Computed values

compound & symmetry & functional & remark & result \\
\hline
VNiPd & Pmmn, No. 59 & PET-OMat-S (machine-learned potential) & - & modulus of rigidity (Hill average) 74.70 GPa; Young's modulus E in the Hill approximation 198.2 GPa; Voigt-Reuss-Hill Poisson ratio ν$_{VRH}$ 0.327; isotropic aggregate V$_{P}$ 5.617 km s⁻¹; polycrystalline transverse sound velocity 2.849 km s⁻¹; θ$_{D}$^el 404.4 K \\
Mg2CdCu4O7 & R3m & MACE-MPA-0 (machine-learned potential) & - & modulus of rigidity (Hill average) 22.39 GPa; Young's modulus E in the Hill approximation 63.13 GPa; elastic modulus C$_{11}$ 164.1 GPa; elastic modulus C$_{12}$ 99.12 GPa; elastic modulus C$_{13}$ 83.65 GPa; elastic modulus C$_{33}$ 184.8 GPa \\
ordered InP$_{0.25}$Sb$_{0.75}$ & I$\bar{4}$2m, No. 121 & r²SCAN & - & modulus of rigidity (Hill average) 25.16 GPa; Young's modulus E in the Hill approximation 64.40 GPa; elastic modulus C$_{11}$ 71.30 GPa; elastic modulus C$_{12}$ 37.55 GPa; elastic modulus C$_{13}$ 37.63 GPa \\
YSc$_{4}$GaN$_{6}$ & P3m1, No. 156 & PBEsol & - & modulus of rigidity (Hill average) 122.8 GPa; Young's modulus E in the Hill approximation 306.9 GPa; elastic modulus C$_{11}$ 391.1 GPa; elastic modulus C$_{12}$ 123.7 GPa; elastic modulus C$_{13}$ 99.41 GPa \\
RuNiCu$_{3}$Al$_{5}$ & P4mm, No. 99 & MACE-MPA-0 (machine-learned potential) & - & modulus of rigidity (Hill average) 64.92 GPa; Young's modulus E in the Hill approximation 169.7 GPa; elastic modulus C$_{11}$ 207.8 GPa; elastic modulus C$_{12}$ 116.5 GPa; elastic modulus C$_{13}$ 118.3 GPa; elastic modulus C$_{33}$ 195.0 GPa \\
Ag$_{2}$Au$_{6}$BiSb & C2, No. 5 & PET-OMAD-S (machine-learned potential) & - & modulus of rigidity (Hill average) 12.79 GPa; Young's modulus E in the Hill approximation 37.00 GPa; Voigt-Reuss-Hill Poisson ratio ν$_{VRH}$ 0.446; isotropic aggregate V$_{P}$ 2.928 km s⁻¹; polycrystalline transverse sound velocity 0.913 km s⁻¹; θ$_{D}$^el 116.6 K \\
CaN6 & P21/m & r²SCAN & doubtful: the cell is unstable against strain in DFT & modulus of rigidity (Hill average) 11.96 GPa; Young's modulus E in the Hill approximation 32.59 GPa; Voigt-Reuss-Hill Poisson ratio ν$_{VRH}$ 0.363; isotropic aggregate V$_{P}$ 4.941 km s⁻¹; polycrystalline transverse sound velocity 2.292 km s⁻¹; θ$_{D}$^el 327.4 K \\
KLiNb$_{2}$S$_{6}$ & R3, No. 146 & SevenNet-0 (machine-learned potential) & - & modulus of rigidity (Hill average) 8.24 GPa; Young's modulus E in the Hill approximation 21.73 GPa; elastic modulus C$_{11}$ 49.42 GPa; elastic modulus C$_{12}$ 19.20 GPa; elastic modulus C$_{13}$ 8.38 GPa; elastic modulus C$_{33}$ 24.34 GPa \\